DFT results

B2 CoGa in Pm-3m, (110) surface, 6.1 Å film; GGA-PBEsol (remark: doubtful: it includes the strain energy of another functional's geometry); surface energy: 1.85 J/m²
lanthanum yttrium oxide (010) surface in P2<sub>1</sub>/m, monoclinic, film thickness 7.5 Å; WC (remark: doubtful: it includes the strain energy of another functional's geometry); surface energy: 1.29 J/m²
Be3ZnSTeSe2 (010) in Cm, 15.2 Å thick; GGA-PBEsol (remark: doubtful: it includes the strain energy of another functional's geometry); surface energy: 0.69 J/m²
Al<sub>4</sub>TaTi (010) surface in Amm2, orthorhombic, film thickness 7.8 Å; GGA-PBE (remark: doubtful: it includes the strain energy of another functional's geometry); surface energy: 1.84 J/m²
strontium subnitride (11-20) surface in R-3m, rhombohedral, film thickness 9.5 Å; GGA-PBE (remark: doubtful: it includes the strain energy of another functional's geometry); surface energy: 0.59 J/m²
NiCoSi<sub>4</sub> (100) surface in C2/m, monoclinic, film thickness 6.2 Å; PET-OMAD-S (machine-learned potential); surface energy: 1.50 J/m²
PbGeCSi (11-20) surface in P3m1, trigonal, film thickness 7.6 Å; r2SCAN meta-GGA (remark: doubtful: it includes the strain energy of another functional's geometry); surface energy: 0.84 J/m²
titanium monoselenide (001) surface in Pnma, orthorhombic, film thickness 9.4 Å; GGA-PBE; surface energy: 1.04 J/m²
lutetium pyrosilicate (110) surface in C2/m, monoclinic, film thickness 5.3 Å; BLYP (remark: doubtful: it includes the strain energy of another functional's geometry); surface energy: 1.06 J/m²
Al<sub>2</sub>TaSc (100) surface in Pmn2<sub>1</sub>, orthorhombic, film thickness 7.6 Å; GGA-PBEsol; surface energy: 1.56 J/m²
ordered PtIn<sub>1.5</sub>Al<sub>0.5</sub> (010) surface in Cmmm, orthorhombic, film thickness 18.8 Å; PET-OMat-S (machine-learned potential); surface energy: 0.91 J/m²
cubic tin telluride (110) surface, film thickness 6.8 Å; GGA-PBE; surface energy: 0.40 J/m²
theta-alumina (001) surface, film thickness 16.4 Å; GGA-PBE (remark: doubtful: it includes the strain energy of another functional's geometry); surface energy: 1.54 J/m² [expt.: Al2O3 (phase not stated): mean surface energy 0.905 J/m² (polycrystal)]
Mo<sub>6</sub>W (001) surface in C2/m, monoclinic, film thickness 15.7 Å; RPBE (remark: doubtful: it includes the strain energy of another functional's geometry); surface energy: 3.05 J/m²
PbTl (11-20) surface in R-3m, rhombohedral, film thickness 10.3 Å; GGA-PBEsol (remark: doubtful: it includes the strain energy of another functional's geometry); surface energy: 0.41 J/m²
GaBSb2 in R3m, (11-20) surface, 6.0 Å film; WC (remark: doubtful: it includes the strain energy of another functional's geometry); surface energy: 0.53 J/m²
lithium iron(III) oxide (001) surface in I4<sub>1</sub>/amd, tetragonal, film thickness 4.1 Å; MACE-MPA-0 (machine-learned potential); surface energy: 0.79 J/m²
perovskite magnesium metagermanate (100) surface, film thickness 5.1 Å; SevenNet-0 (machine-learned potential); surface energy: 1.03 J/m²
Ga4AlSb5 in Imm2, (100) surface, 4.3 Å film; PET-MAD-S 1.6 (machine-learned potential); surface energy: 0.50 J/m²
SnSi<sub>2</sub>CGe<sub>2</sub> (010) surface in Cm, monoclinic, film thickness 3.7 Å; r²SCAN+D3(BJ) (remark: doubtful: it includes the strain energy of another functional's geometry); surface energy: 0.83 J/m²
Pt2B in P63/mmc, (10-10) surface, 7.6 Å film; GGA-PBE; surface energy: 1.15 J/m²
WNbSi<sub>4</sub> (100) surface in Cmmm, orthorhombic, film thickness 6.9 Å; MACE-MPA-0 (machine-learned potential); surface energy: 1.83 J/m²
alpha-quartz GeO2 in P3121, (0001) surface, 5.6 Å film; PET-OMAD-S+D3(BJ) (machine-learned potential); surface energy: 1.93 J/m²
B2 cobalt aluminide (110) surface in Pm-3m, cubic, film thickness 9.9 Å; r2SCAN meta-GGA (remark: doubtful: it includes the strain energy of another functional's geometry); surface energy: 2.44 J/m²